Simulation summary

r2SCAN+rVV10 predicts that an O atom (bonded to C, and to 3 Ta of the surface) of intact adsorbed acetic acid on bare Ta(110) surface (adsorbed at an areal density of 0.81/nm²) (remark: at best metastable, as a reacted form is lower) has a bond length O-C of 1.43 Å, a shortest bond length O-Ta (to the surface) of 2.13 Å, a longest bond length O-Ta (to the surface) of 2.39 Å and a height above the adsorbate-free surface's top heavy atom of 1.4 Å.
r2SCAN+rVV10 predicts that an O atom (bonded to C and Si, and to Zr of the surface) of intact adsorbed SiMe3(OMe) on hydroxylated m-ZrO2(-111) slab with 4.5 bridge-bonded OH per nm² of surface (adsorbed at an areal density of 0.75/nm²) (remark: a bond of the surface opens) has a bond length O-C of 1.45 Å, a bond length O-Si of 1.71 Å, a bond length O-Zr (to the surface) of 2.38 Å and a height above the adsorbate-free surface's top heavy atom of 1.1 Å.
r2SCAN+rVV10 gives an O atom (in CO; bonded to C) of the adsorbed product of the step CCTBA → CO* + C11H10Co2O5* (CCTBA dissociates at its Co-C bond) on bare Pt(111) surface (adsorbed at an areal density of 0.94/nm²) (remark: the program warned about the relaxation's electronic state; the product may have lower forms) a bond length O-C of 1.18 Å and a height above the adsorbate-free surface's top heavy atom of 2.6 Å.
r2SCAN+rVV10 predicts that an O atom (bonded to C; one of 5 alike) of intact adsorbed W(CO)6 on Al2O3 (amorphous, 7.2 surface F per nm²) (adsorbed at an areal density of 0.90/nm²) (remark: one small patch, and a learned potential made the glass; the surface is metastable, as it has a lower form) has a bond length O-C of 1.14 Å and a height above the adsorbate-free surface's top heavy atom of 4.1 Å.
r2SCAN+rVV10 predicts that an O atom (bonded to C, and to 3 Co of the surface) of intact adsorbed butanal on bare Co(0001) surface (adsorbed at an areal density of 1.19/nm²) has a bond length O-C of 1.37 Å, a shortest bond length O-Co (to the surface) of 2.00 Å, a longest bond length O-Co (to the surface) of 2.07 Å and a height above the adsorbate-free surface's top heavy atom of 1.5 Å.